Calculated properties

Formula, Space group, System, Functional, ¹¹⁵In nuclear quadrupole coupling constant [MHz], Voronoi spin population of the atom [electrons]
bixbyite In2O3, Ia-3, "Al on In's site next to Ga on In's site, charge +1, spin 1/2, on the In site with 6 O at a mean 2.18 Å and the In site with 6 O at a mean 2.19 Å, about C1 symmetry, nucleus: In with 6 O at 2.12 to 2.35 Å, 2.35 Å from the atom with the most spin", PBEsol on HSE06 geometries, 158, -0.004